First-principles data

PBEsol + Landauer transport predicts that C at the asymmetric 52.2° grain boundary (3 -4 0)/(2 -11 10) (Σ75) in fcc Cu (lowest arrangement found, 8.34 solute atoms per nm²) (remark: the same calculation in r2SCAN missed its lab check on pure metals' clean boundaries; the solute changed the boundary's structure; a lower structure may exist) has a solute contribution to the specific grain boundary resistance of 0.368 fΩ m², a RA of 0.563 fΩ m², a ⟨R⟩, average electron reflection probability of 39.7 % and a ballistic Landauer conductance per unit area of 0.7050 ×10¹⁵ S/m².
LAK + Landauer transport predicts that S at the Σ3 (111)[1-10] symmetric tilt grain boundary (coherent twin) in fcc Rh (substituting for Rh, 5.33 solute atoms per nm²) (remark: the same calculation in r2SCAN missed its lab check on pure metals' clean boundaries; may not be converged) has a solute contribution to the specific grain boundary resistance of 0.395 fΩ m², a RA of 0.462 fΩ m², a ⟨R⟩, average electron reflection probability of 50.8 % and a ballistic Landauer conductance per unit area of 1.098 ×10¹⁵ S/m².
r2SCAN + Landauer transport gives carbon occupying interstitial sites at the (011) twin boundary of MnP-structured NiSi (1.51 at/nm² of solute) (remark: this method missed its lab check on pure metals' clean boundaries; may not be converged) a solute contribution to the specific grain boundary resistance of -0.17 fΩ m², a RA of 1.66 fΩ m², a ⟨R⟩, average electron reflection probability of 48.4 % and a ballistic Landauer conductance per unit area of 0.2907 ×10¹⁵ S/m².
r2SCAN + Landauer transport predicts that the Zn-doped (10-12)[1-210] symmetric tilt grain boundary in hcp Ru (solute in place of Ru, solute density per area 2.92 nm⁻²) (remark: this method missed its lab check on pure metals' clean boundaries; may not be converged) has a solute contribution to the specific grain boundary resistance of 0.030 fΩ m², a RA of 0.575 fΩ m², a ⟨R⟩, average electron reflection probability of 50.0 % and a ballistic Landauer conductance per unit area of 0.8700 ×10¹⁵ S/m².